Computed values

formula, system, method, remark, minor principal strain imposed on the electrode to fit the film (positive in tension) [%], first principal strain ε1 of the electrode lattice-matched to the film (tension positive) [%]
a shorted capacitor of wurtzite Ga0.67Sc0.33N (0001) between Ir(111) electrodes, "8 cation planes thick, ordered alloy with zigzag chains of the rarer cation, fcc Ir strained to fit the film, abrupt single-domain model", r2SCAN+rVV10, not checked against measurements, 1.1, 1.1
short-circuited RhAl(001)/Ga0.67Sc0.33N(0001)/RhAl(001) capacitor with a wurtzite film and Al-terminated electrodes, "8 cation layers, cation-ordered alloy with the minority species in zigzag chains, CsCl-structured RhAl strained into lattice match with the film, sharp-interface monodomain model", r2SCAN+rVV10, not checked against measurements, -3.8, 0.0
(100) slab of the tetragonal P42/nmc polymorph of ZrO2 between short-circuited Ni(001) capacitor plates, "8 cation planes thick, polar-phase lattice imposed, pseudocubic Miller indices, fourfold axis in the interface plane along the polar phase's long axis, fcc nickel strained to the film, atomically sharp single-domain model", r2SCAN+rVV10, not checked against measurements, -2.8, 1.3